DFT (r2SCAN) gives NbTaCu3O8 in P1 (remark: not the ground state) a GH of 55.18 GPa, a polycrystalline Young's modulus (Hill) of 143.8 GPa, a largest on-site spin moment of 0.686 Bohr magnetons, a Cu3Nb2O8–Cu3Ta2O8 mixing energy (P-1 endmembers as reference) of 0.279 meV/atom, a Poisson's ratio (Voigt–Reuss–Hill average) of 0.303 and a longitudinal sound velocity vl (polycrystalline) of 5.458 km s⁻¹.